Simulation summary

α-quartz SiO₂ in No. 154, interstitial H atom, charge 0, spin 1/2, about C2 symmetry, nucleus: O with 2 Si at 1.61 Å, 2.36 Å from the atom with the most spin, mean of 2 alike by r²SCAN on HSE06 geometries (remark: this charge is never the stable one; in a test radical the isotropic part was over 25% off the all-electron value) → isotropic ¹⁷O hyperfine coupling a -17.8 MHz, axial ¹⁷O hyperfine coupling b (A∥ = a + 2b) -4.78 MHz